DFT results

Task: estimate the WC result for Ba2MnH7 [Cm].
Answer: enthalpy of formation -0.42 eV/atom